Formula, Space group, Method, Result
CsRbCa2As2, "P4mm, No. 99", r²SCAN+rVV10, atomic volume 35.4 Å³/atom
Ba2AgZnN, "P21/m, No. 11", r²SCAN+rVV10, Ag-site Vzz -11.0 ×10²¹ V/m²; asymmetry parameter of the electric field gradient at Ag 0.97; Zn-site Vzz -14.2 ×10²¹ V/m²; asymmetry parameter of the electric field gradient at Zn 0.51; magnitude of CQ(Zn) 41.8 MHz; highest Zn NQR frequency 12.0 MHz